Formula  Symmetry  Theory  Remark  Result
CdO(100) covered by NiF₂(100)  -  r²SCAN+rVV10 with HSE06 band edges  -  valence offset (film less substrate) -1.90 eV; conduction offset (film less substrate) 3.21 eV
Co₂AlSi₂(011̄1)/Ga₂AsP(100) [zincblende (110)]  -  r²SCAN+rVV10 with HSE06 band edges  this method failed a lab check: a barrier's change between two metals on one substrate  electron barrier 1.35 eV; hole barrier 0.414 eV
LaSi on InGaP₂(110)  -  r2SCAN  -  interface energy -1.27 J/m²
Pbcn CaNb2O6(010) on Fd-3m Si(110)  -  r²SCAN+rVV10 with HSE06 band edges  -  valence offset (film less substrate) -4.32 eV; conduction offset (film less substrate) -0.148 eV
F-43m GaP(110) on Fm-3m ThO2(110)  -  r²SCAN+rVV10  -  work of separation 1.46 J/m²; shortest distance across 1.94 Å; interface dipole 2.94 eV
VB₂(101̄2)/Ca₄As₂O(001) stack  -  r²SCAN+rVV10  -  shortest distance across 2.46 Å; interface dipole 1.16 eV
Bi₂Al₄O₉(100) covered by Co₃O₄(110)  -  r²SCAN+rVV10 with HSE06 band edges  -  valence offset (film less substrate) -0.347 eV; conduction offset (film less substrate) -1.01 eV
Fe₅Ir₃  Cmmm  r²SCAN+rVV10  -  work of adhesion to Al(001) by r2SCAN+rVV10 4.23 J/m²; wetting ratio with Al(001) by r2SCAN+rVV10 1.725
HfS2 on MoSi2N4  -  r²SCAN+rVV10 with HSE06 band edges  -  electron barrier from the lower sheet into the upper -1.32 eV
Nb₄N₅(100)/BiSe₂(101̄) stack  -  r²SCAN+rVV10  this method failed a lab check: work of separation  work of separation 2.05 J/m²
monolayer PtSeS stacked on monolayer ZrS₂  -  r²SCAN+rVV10 with HSE06 band edges  this method failed a lab check: barrier for holes  hole barrier from the lower sheet into the upper -0.248 eV
R-3 ZnSnF6(11-20) on I41/amd ZrSiO4(110)  -  r²SCAN+rVV10  -  work of separation 1.24 J/m²; shortest distance across 1.99 Å; interface dipole 0.971 eV
K₂Se₃(010)/NaHoS₂(101̄4) stack  -  r²SCAN+rVV10  -  work of separation 0.480 J/m²; shortest distance across 3.01 Å; interface dipole -1.22 eV
amorphous Al0.9La0.1O1.5 on 4H-SiC  -  r²SCAN with hybrid band edges  a learned potential made the glass; this method failed a lab check: barrier for electrons  electron barrier 1.27 eV
ThO₂(111) covered by ScVO₄(100)  -  r²SCAN+rVV10 with HSE06 band edges  -  valence offset (film less substrate) -2.11 eV; conduction offset (film less substrate) -4.00 eV
MgF₂(100) covered by t-HfO₂(100), lattice match 2  -  r²SCAN+rVV10 with HSE06 band edges  -  valence offset (film less substrate) 3.45 eV; conduction offset (film less substrate) 0.121 eV
BaMg₂As₂(101̄1)/RbO(011) stack, lattice match 2  -  r²SCAN+rVV10  -  work of separation 0.308 J/m²; shortest distance across 2.00 Å; interface dipole 1.71 eV
NbAs₂(001)/MgGeO₃(010)  -  r²SCAN+rVV10 with HSE06 band edges  this method failed a lab check: a barrier's change between two metals on one substrate  electron barrier 0.264 eV; hole barrier 4.32 eV
CaMg₂N₂(0001) covered by SrGeTeO₆(0001)  -  r²SCAN+rVV10 with HSE06 band edges  -  valence offset (film less substrate) -3.97 eV; conduction offset (film less substrate) -2.03 eV
Pd(110)/Gd₂O₃(110)  -  r²SCAN+rVV10 with HSE06 band edges  this method failed a lab check: a barrier's change between two metals on one substrate; 4f levels left out  electron barrier 2.49 eV; hole barrier 2.90 eV
LaGa₂(101̄2)/Y₃Al₅O₁₂(100) stack  -  r²SCAN+rVV10  -  shortest distance across 2.24 Å; interface dipole -0.0199 eV
SrMg₂As₂(0001)/YOF(0001) stack, lattice match 3  -  r²SCAN+rVV10  -  work of separation 0.431 J/m²; shortest distance across 2.05 Å; interface dipole 0.903 eV
Ge(110)/CaIn₂P₂(101̄0) stack, lattice match 2  -  r²SCAN+rVV10  -  work of separation 0.977 J/m²; shortest distance across 2.34 Å; interface dipole 1.41 eV
trigonal SiO₂(101̄1) covered by LiCoO₂(0001), lattice match 3  -  r²SCAN+rVV10 with HSE06 band edges  -  valence offset (film less substrate) 3.54 eV; conduction offset (film less substrate) -0.0671 eV
a-Ge₂Sc₂O₇–GaN interface  -  r2SCAN  a learned potential made the glass  insulator density 3.80 g/cm³; insulator's optical permittivity 3.32
Ag(100)/Y₂Si₂O₇(110) stack  -  r²SCAN+rVV10  -  shortest distance across 2.37 Å; interface dipole 0.566 eV
AgZr on amorphous ZrO2  -  r2SCAN  a learned potential made the glass; this method failed a lab check: effective work function on HfO₂  effective work function 3.71 eV
Mg(0001)/RbTmO₂(101̄4)  -  r²SCAN+rVV10 with HSE06 band edges  this method failed a lab check: a barrier's change between two metals on one substrate; 4f levels left out  electron barrier 1.39 eV; hole barrier 3.73 eV
MoSe₂(0001) covered by Sm₂O₂S(0001)  -  r²SCAN+rVV10 with HSE06 band edges  4f levels left out  valence offset (film less substrate) -0.715 eV; conduction offset (film less substrate) 1.82 eV
Ac(111)/RbLuSe₂(112̄0), lattice match 2  -  r²SCAN+rVV10 with HSE06 band edges  this method failed a lab check: a barrier's change between two metals on one substrate  electron barrier 0.296 eV; hole barrier 2.36 eV
RbLuO₂(101̄4)/hexagonal CdSe(112̄0) stack  -  r²SCAN+rVV10  -  work of separation 0.583 J/m²; shortest distance across 2.19 Å; interface dipole -1.64 eV
Ti₅Si₄(100)/YPO₄(100) stack  -  r²SCAN+rVV10  this method failed a lab check: work of separation  work of separation 1.30 J/m²